Computed values

Q: What does GGA-PBE give for a (11-20) slab of ZnMgO2 [P3m1, no. 156] (4.9 Å thick film)?
A: The surface formation energy is 1.14 J/m².

Q: What does r²SCAN+rVV10 give for a (010) slab of NiCo2Fe3 [Cmmm, no. 65] (17.5 Å thick film) (remark: doubtful: it includes the strain energy of another functional's geometry)?
A: The surface formation energy is 2.87 J/m².

Q: What does vdW-DF-cx give for a (010) slab of TaAlN2O [Cc, no. 9] (9.2 Å thick film) (remark: doubtful: it includes the strain energy of another functional's geometry)?
A: The surface formation energy is 1.78 J/m².

Task: estimate the GGA-PBE result for a (100) slab of AlIn4Sb5 [Imm2, no. 44] (6.9 Å thick film) (remark: doubtful: it includes the strain energy of another functional's geometry).
Answer: surface formation energy 0.43 J/m²

Q: What does GGA-PBEsol give for a (11-20) slab of NbTaC2 [R-3m, no. 166] (6.3 Å thick film)?
A: The surface formation energy is 3.52 J/m².

Task: estimate the MACE-MPA-0 (machine-learned potential) result for a (10-10) slab of Ni2CoSi6 [P-3m1, no. 164] (13.2 Å thick film).
Answer: surface formation energy 1.43 J/m²

Task: estimate the MACE-MPA-0 (machine-learned potential) result for the (001) surface of MoCrSiGe [P21] (14.5 Å film).
Answer: surface formation energy 2.49 J/m²

Q: What does MACE-MPA-0 (machine-learned potential) give for a (100) slab of FeB-type ZrGe (14.0 Å thick film)?
A: The surface formation energy is 1.87 J/m².